First-principles data

We ran DFT-PBEsol on a 2D sheet of In<sub>2</sub>Ga<sub>4</sub>Se<sub>3</sub>Te<sub>2</sub>S (remark: doubtful: the cell and its end members may not have kept one structure) and found that its alloy formation energy referenced to the corresponding In<sub>6</sub>Se<sub>3</sub>Te<sub>2</sub>S and Ga<sub>6</sub>Se<sub>3</sub>Te<sub>2</sub>S sheets is 7.094 meV/atom. When a 2D sheet of In<sub>5</sub>GaSe<sub>3</sub>Te<sub>2</sub>S is calculated with PET-OMat-S (machine-learned potential) (remark: doubtful: the cell and its end members may not have kept one structure), the alloy formation energy referenced to the corresponding In<sub>6</sub>Se<sub>3</sub>Te<sub>2</sub>S and Ga<sub>6</sub>Se<sub>3</sub>Te<sub>2</sub>S sheets is 1.476 meV/atom.